First-principles data

rev-vdW-DF2 on r2SCAN+rVV10 geometries run on glassy HfO2, reaction Hf-O + NH3 → Hf-NH2 + H-O of one molecule with one Hf-O bond, minimum over the sampled bonds of this type (remark: barely checked against measurements; a learned potential made the glass; probably about 0.2 eV too low, to judge by coupled cluster on molecules; the search is unsure in glasses with a metal; the attacked bond doesn't fully break) finished: ΔE‡ (relative to the separated gas molecule and glass) = 0.26 eV
PBE0-D3(BJ) run on the gas-phase reaction SiMe2(OMe)2 + NH3 → SiMe(NH2)(OMe)2 + CH4 (remark: not checked against measurements; the barrier from the reactants' complex may be much higher) finished: ΔH^‡ at 298 K for one step, referenced to isolated reactants = 190.4 kJ/mol, S(TS) − ΣS(separated reactants) at 298 K and 1 bar, one step = -158 J/(mol K)
r2SCAN-D4//ωB97X-D3(BJ) run on process e⁻ + SiOF(OH) → SiOF + OH⁻ (dissociative attachment, gas phase) (remark: not checked against measurements) finished: reaction threshold energy from thermochemistry at 0 K = 3.50 eV
ωB97X-D3(BJ) run on gaseous RuBr(CO)2⁺, singlet, cation of: bromodicarbonylruthenium finished: r(Ru-Br) = 2.306 Å, Ru–C interatomic distance (central atom to ligand) = 1.859 Å, θ(Br–Ru–C) = 96 deg, angle between two Ru–C bonds = 89 deg
DD-RSH-CAM run on GaAl7N8 in Cm, #8, Pt_{Al} center, ordered compound, not a random alloy, Wyckoff site 2a, 4 × N at d_avg = 1.90 Å (remark: a charge may not be stable) finished: maximum stable charge state, q_max = 3 e
TASK run on defect complex of an oxygen vacancy and an added hydrogen atom near the a-Al2O3/a-InGa3Zn2O8 heterointerface, at a depth of 4.9 Å in amorphous InGa3Zn2O8 from interface 1 (remark: one site in one model; a metastable level in HSE06; the glass itself may hold the carrier; the passivant doesn't stay bonded at the defect; includes a wider rearrangement of the stack; its depth differs with its charge; the same calculation in HSE06 missed its lab check) finished: +3/+2 trap level above the valence band edge of amorphous InGa3Zn2O8 = 2.71 eV
transition-state theory on rev-vdW-DF2//r2SCAN+rVV10 run on (111) surface of silicon with every outermost atom terminated by a single hydrogen atom, etch step (*Si)SiH2Cl + HF(g) + H2O(g) → *SiH + H2O(g) + SiH2ClF(g) (HF breaking the last Si-Si back bond, with H2O as the proton's relay), periodic slab with a lateral area of 1.15 nm² (remark: r2SCAN+rVV10 missed its lab check on barriers) finished: base-10 logarithm of the first-order rate constant in s⁻¹ for reaction of the adsorbed reactant at 25 °C = -8.1, base-10 logarithm of the first-order rate constant in s⁻¹ for reaction of the adsorbed reactant at 250 °C = -0.3, base-10 logarithm of the first-order rate constant in s⁻¹ for reaction of the adsorbed reactant at 600 °C = 3.7
LAK on r2SCAN geometries run on amorphous indium gallium zinc oxide with an atomic ratio of In:Ga:Zn = 1:3:2, O atom (bonded to 1 In, 2 Ga and 1 Zn; 2.70 Å from the defect) at an O vacancy holding one H (charge -1; as H on metal; the missing O was bonded to 1 In and 3 Ga; nearest metals Ga at 1.8 Å, Ga at 2.2 Å, In at 2.2 Å, Ga at 2.4 Å and Ga at 3.0 Å) (remark: such values missed their lab check; a learned potential made the glass; metals trap two of the electrons, and in HSE06 such forms are almost never as stable as charge +1; includes a lasting rearrangement of the glass) finished: NQCC C_Q for ¹⁷O = 1.80 MHz